DFT-r2SCAN predicts that the (100) surface of PdSb2 in Pa-3 (ending in Sb over Pd) has a mean of the two principal surface stresses (tension positive) of -2.0 N/m.

DFT-r2SCAN gives a (111)-oriented NaCl-type neptunium phosphide surface (outermost layer a half layer of P, subsurface Np) a mean of the two principal surface stresses (tension positive) of -0.5 N/m.

r2SCAN+rVV10 predicts that a (011)-oriented MnSmCsSe3 surface in Cmcm (outermost layer Mn, subsurface Se) (remark: 4f levels left out) has a mean of the two principal surface stresses (tension positive) of 0.3 N/m.

DFT-r2SCAN predicts that a (100)-oriented Sc2O5Se surface in P21/c (outermost layer O, subsurface Se) has a mean of the two principal surface stresses (tension positive) of 0.6 N/m.

DFT-r2SCAN gives a (10-10)-oriented AgScGe surface in P-62m (outermost layer a half layer of AgScGe, subsurface Ag) a mean of the two principal surface stresses (tension positive) of 0.9 N/m.

DFT-r2SCAN gives a (110)-oriented EuSi6 surface in Cmcm (outermost layer 2 Si, subsurface Eu) a mean of the two principal surface stresses (tension positive) of -0.6 N/m.

DFT-r2SCAN predicts that the (100) surface of BaVO2(SeO3)F in Pbca (ending in O (out of BaO) over Se, O, 2 O, Ba (out of BaO), F, V, O, O, V, F and BaO) has a mean of the two principal surface stresses (tension positive) of 0.3 N/m.

DFT-r2SCAN predicts that a (101)-oriented PtScGe surface in Pnma (outermost layer Sc2PtGe, subsurface Pt) has a mean of the two principal surface stresses (tension positive) of 0.8 N/m.

DFT-r2SCAN predicts that the (20-1) surface of Li2Ti6O13 in C2/m (ending in Li (out of LiO) over O, O (out of LiO) and Ti) has a mean of the two principal surface stresses (tension positive) of 0.8 N/m.

DFT-r2SCAN predicts that the (210) surface plane of MnAlGe (manganese aluminum germanide) in Pnma (outermost layer MnAlGe, subsurface MnAlGe) has a mean of the two principal surface stresses (tension positive) of 1.1 N/m.

r2SCAN+U predicts that a (10-1)-oriented RbMnF4·H2O surface in C2/c (outermost layer H, subsurface HO) has a mean of the two principal surface stresses (tension positive) of 0.0 N/m.

r2SCAN+rVV10 gives a (131)-oriented Sn5Te6 surface in C2/m (outermost layer Sn5Te6, subsurface Sn5Te6) a mean of the two principal surface stresses (tension positive) of 0.4 N/m.

DFT-r2SCAN gives a (001)-oriented Sc5Te2 surface in Cmcm (outermost layer Sc5Te2, subsurface Sc5Te2) a mean of the two principal surface stresses (tension positive) of 1.9 N/m.

DFT-r2SCAN gives the (100) surface plane of CsN3O4 (caesium dinitramide) in Pca21 (outermost layer O, subsurface Cs and N) a mean of the two principal surface stresses (tension positive) of 0.0 N/m.

DFT-r2SCAN predicts that a (21-34)-oriented Ca2SeS surface in R-3m (outermost layer Ca2SeS, subsurface Ca2SeS) has a mean of the two principal surface stresses (tension positive) of 0.5 N/m.

DFT-r2SCAN gives a (100)-oriented GaZn2O2N surface in Cmc21 (outermost layer ZnO, subsurface GaN) a mean of the two principal surface stresses (tension positive) of -1.1 N/m.

DFT-r2SCAN gives a (10-10)-oriented Ga3Fe2 surface in P-3m1 (outermost layer a half layer of Ga, subsurface FeGa) a mean of the two principal surface stresses (tension positive) of 1.1 N/m.

r2SCAN+rVV10 gives the (011) surface of BaCuScTe3 in Cmcm (ending in Cu over 2 Te) a mean of the two principal surface stresses (tension positive) of 0.7 N/m.

DFT-r2SCAN predicts that the (010) surface of KNp(SO4)2 in P-1 (ending in O over O and K) has a mean of the two principal surface stresses (tension positive) of 1.1 N/m.

r2SCAN+U predicts that a (001)-oriented VZrO4 surface in I41/a (outermost layer 2 O, subsurface ZrV) has a mean of the two principal surface stresses (tension positive) of 2.9 N/m.

r2SCAN+rVV10 predicts that the (001) surface of SbOF3 in P-1 (ending in F over F and SbF) has a mean of the two principal surface stresses (tension positive) of 0.4 N/m.

DFT-r2SCAN predicts that a (111)-oriented cubic holmium dihydride surface (outermost layer H, subsurface Ho) has a mean of the two principal surface stresses (tension positive) of 1.2 N/m.

r2SCAN+rVV10 predicts that the (001) surface plane of BiSeBr (bismuth selenide bromide) in Pnma (outermost layer Br, subsurface Bi) has a mean of the two principal surface stresses (tension positive) of 0.0 N/m.

DFT-r2SCAN predicts that a (10-10)-oriented AuScGe surface in P63mc (outermost layer AuGe, subsurface 2 Sc) has a mean of the two principal surface stresses (tension positive) of 2.3 N/m.